DFT results

Compound & Symmetry & System & experimental value & Functional & Result \\
\hline
monoclinic LaAu$_{3}$SiAl & P2/m, monoclinic & -1.5% uniaxial strain along [100] & - & optB88-vdW & density of electronic states g(E) within roughly 0.2 eV on either side of the Fermi level 0.389 states/eV per atom; total energy per atom referenced to zero strain 1.511 meV/atom; σ (uniaxial, tension positive) -1.707 GPa \\
fcc nickel & - & - & shear modulus = 77 GPa, Young's modulus = 199.5 GPa (fcc), C11 = 250 GPa (298 K) & DFT (PBE) & density of electronic states g(E) within roughly 0.2 eV on either side of the Fermi level 1.698 states/eV per atom; Fermi-surface average of v$_{F}$ 2.772 10⁵ m/s; spin polarisation near the Fermi level -79.83 %; isotropic shear modulus μ (Hill approximation) 93.46 GPa; VRH-averaged elastic modulus E 241.9 GPa; elastic modulus C$_{11}$ 273.9 GPa \\